We ran a learned potential, on slabs that it relaxed and DFT didn't on Fe2 O3 in Ia-3 and found that its mean surface energy of the equilibrium shape, from slabs that a learned potential relaxed and DFT didn't is 1.14 J/m², its share of the equilibrium shape on its main form of face, from slabs that a learned potential relaxed and DFT didn't is 98 %, its flatness of the equilibrium shape, from slabs that a learned potential relaxed and DFT didn't is 1, its elongation of the equilibrium shape, from slabs that a learned potential relaxed and DFT didn't is 1 and its sphericity of the equilibrium shape, from slabs that a learned potential relaxed and DFT didn't is 0.85. When NdTaO4 in Pbca is calculated with a learned potential, on slabs that it relaxed and DFT didn't, the mean surface energy of the equilibrium shape, from slabs that a learned potential relaxed and DFT didn't is 1.00 J/m², the share of the equilibrium shape on its main form of face, from slabs that a learned potential relaxed and DFT didn't is 26 %, the flatness of the equilibrium shape, from slabs that a learned potential relaxed and DFT didn't is 1.16, the elongation of the equilibrium shape, from slabs that a learned potential relaxed and DFT didn't is 1.06 and the sphericity of the equilibrium shape, from slabs that a learned potential relaxed and DFT didn't is 0.94. When La10 Rh3 Ru7 Si10 in P-4m2 is calculated with a learned potential, on slabs that it relaxed and DFT didn't, the mean surface energy of the equilibrium shape, from slabs that a learned potential relaxed and DFT didn't is 1.16 J/m², the share of the equilibrium shape on its main form of face, from slabs that a learned potential relaxed and DFT didn't is 50 %, the flatness of the equilibrium shape, from slabs that a learned potential relaxed and DFT didn't is 2.33, the elongation of the equilibrium shape, from slabs that a learned potential relaxed and DFT didn't is 1 and the sphericity of the equilibrium shape, from slabs that a learned potential relaxed and DFT didn't is 0.82. When Rb2TeSe3 in P213 is calculated with a learned potential, on slabs that it relaxed and DFT didn't, the mean surface energy of the equilibrium shape, from slabs that a learned potential relaxed and DFT didn't is 0.19 J/m², the share of the equilibrium shape on its main form of face, from slabs that a learned potential relaxed and DFT didn't is 59 %, the flatness of the equilibrium shape, from slabs that a learned potential relaxed and DFT didn't is 1, the elongation of the equilibrium shape, from slabs that a learned potential relaxed and DFT didn't is 1 and the sphericity of the equilibrium shape, from slabs that a learned potential relaxed and DFT didn't is 0.93. We ran a learned potential, on slabs that it relaxed and DFT didn't on F1 Na3 S1 in Im-3 and found that its mean surface energy of the equilibrium shape, from slabs that a learned potential relaxed and DFT didn't is 0.39 J/m², its share of the equilibrium shape on its main form of face, from slabs that a learned potential relaxed and DFT didn't is 99 %, its flatness of the equilibrium shape, from slabs that a learned potential relaxed and DFT didn't is 1, its elongation of the equilibrium shape, from slabs that a learned potential relaxed and DFT didn't is 1 and its sphericity of the equilibrium shape, from slabs that a learned potential relaxed and DFT didn't is 0.91. When Al2 Au1 Zr6 in P-62m (face: (0 0 1)) is calculated with a learned potential, on slabs that it relaxed and DFT didn't, the mean surface energy of the equilibrium shape, from slabs that a learned potential relaxed and DFT didn't is 1.96 J/m², the share of the equilibrium shape on its main form of face, from slabs that a learned potential relaxed and DFT didn't is 34 %, the flatness of the equilibrium shape, from slabs that a learned potential relaxed and DFT didn't is 1.05, the elongation of the equilibrium shape, from slabs that a learned potential relaxed and DFT didn't is 1, the sphericity of the equilibrium shape, from slabs that a learned potential relaxed and DFT didn't is 0.97 and the share of the equilibrium shape on {001}, from slabs that a learned potential relaxed and DFT didn't is 4 %. We ran a learned potential, on slabs that it relaxed and DFT didn't on Bi4 Ge1 S7 in P21/m and found that its mean surface energy of the equilibrium shape, from slabs that a learned potential relaxed and DFT didn't is 0.36 J/m², its share of the equilibrium shape on its main form of face, from slabs that a learned potential relaxed and DFT didn't is 34 %, its flatness of the equilibrium shape, from slabs that a learned potential relaxed and DFT didn't is 1.42, its elongation of the equilibrium shape, from slabs that a learned potential relaxed and DFT didn't is 1.16 and its sphericity of the equilibrium shape, from slabs that a learned potential relaxed and DFT didn't is 0.87. When Ag1 Cu1 O4 Sn1 Zn1 in I-4 (face: (0 0 1)) is calculated with a learned potential, on slabs that it relaxed and DFT didn't, the mean surface energy of the equilibrium shape, from slabs that a learned potential relaxed and DFT didn't is 0.73 J/m², the share of the equilibrium shape on its main form of face, from slabs that a learned potential relaxed and DFT didn't is 69 %, the flatness of the equilibrium shape, from slabs that a learned potential relaxed and DFT didn't is 1.01, the elongation of the equilibrium shape, from slabs that a learned potential relaxed and DFT didn't is 1, the sphericity of the equilibrium shape, from slabs that a learned potential relaxed and DFT didn't is 0.92 and the share of the equilibrium shape on {001}, from slabs that a learned potential relaxed and DFT didn't is 1 %. When D88 Ti5Si3 (face: (0 0 1)) is calculated with a learned potential, on slabs that it relaxed and DFT didn't, the mean surface energy of the equilibrium shape, from slabs that a learned potential relaxed and DFT didn't is 2.47 J/m², the share of the equilibrium shape on its main form of face, from slabs that a learned potential relaxed and DFT didn't is 30 %, the flatness of the equilibrium shape, from slabs that a learned potential relaxed and DFT didn't is 1.15, the elongation of the equilibrium shape, from slabs that a learned potential relaxed and DFT didn't is 1, the sphericity of the equilibrium shape, from slabs that a learned potential relaxed and DFT didn't is 0.97 and the share of the equilibrium shape on {001}, from slabs that a learned potential relaxed and DFT didn't is 2 %. We ran a learned potential, on slabs that it relaxed and DFT didn't on As1 Cs1 Se6 in Pmn21 and found that its mean surface energy of the equilibrium shape, from slabs that a learned potential relaxed and DFT didn't is 0.15 J/m², its share of the equilibrium shape on its main form of face, from slabs that a learned potential relaxed and DFT didn't is 38 %, its flatness of the equilibrium shape, from slabs that a learned potential relaxed and DFT didn't is 1.2, its elongation of the equilibrium shape, from slabs that a learned potential relaxed and DFT didn't is 1.17 and its sphericity of the equilibrium shape, from slabs that a learned potential relaxed and DFT didn't is 0.92. We ran a learned potential, on slabs that it relaxed and DFT didn't on Cs2 Mg2 O12 Rh1 Sb3 in P-1 and found that its mean surface energy of the equilibrium shape, from slabs that a learned potential relaxed and DFT didn't is 0.85 J/m², its share of the equilibrium shape on its main form of face, from slabs that a learned potential relaxed and DFT didn't is 24 %, its flatness of the equilibrium shape, from slabs that a learned potential relaxed and DFT didn't is 1.01, its elongation of the equilibrium shape, from slabs that a learned potential relaxed and DFT didn't is 2.01 and its sphericity of the equilibrium shape, from slabs that a learned potential relaxed and DFT didn't is 0.88. When Ba3 O1 Si1 in C2/c is calculated with a learned potential, on slabs that it relaxed and DFT didn't, the mean surface energy of the equilibrium shape, from slabs that a learned potential relaxed and DFT didn't is 0.44 J/m², the share of the equilibrium shape on its main form of face, from slabs that a learned potential relaxed and DFT didn't is 30 %, the flatness of the equilibrium shape, from slabs that a learned potential relaxed and DFT didn't is 1.17, the elongation of the equilibrium shape, from slabs that a learned potential relaxed and DFT didn't is 1.06 and the sphericity of the equilibrium shape, from slabs that a learned potential relaxed and DFT didn't is 0.93.